DFT results

When Cu on Zn's site next to a vacancy of Zn in wurtzite ZnO (space group P63mc) (charge 0, spin 3/2, about C1 symmetry, nucleus: Zn with 4 O at 1.94 to 2.00 Å, 5.63 Å from the atom with the most spin) is calculated with DFT-HSE06 (remark: sensitive to the k-mesh), the quadrupole coupling eQVzz/h of ⁶⁷Zn is 17.2 MHz, the field-gradient asymmetry η is 0.47, the net spin on the atom (in its Voronoi cell) is 0.004 electrons, the net s spin on the atom (in its PAW sphere) is -0.005 electrons, the net p spin on the atom (in its PAW sphere) is -0.007 electrons and the net d spin on the atom (in its PAW sphere) is 0.015 electrons.
We ran PBEsol on HSE06 geometries on the H$_{i}$–Vac$_{Ga}$ center in IGZO (space group P2/m, monoclinic) (Ga and Zn ordered in rows, charge -1, spin 1/2, about C1 symmetry, nucleus: Zn with 4 O at 1.91 to 2.00 Å, 2.3 Å from the atom with the most spin) (remark: this charge is never the stable one) and found that its quadrupole coupling eQVzz/h of ⁶⁷Zn is -13.8 MHz and its net spin on the atom (in its Voronoi cell) is 0.048 electrons.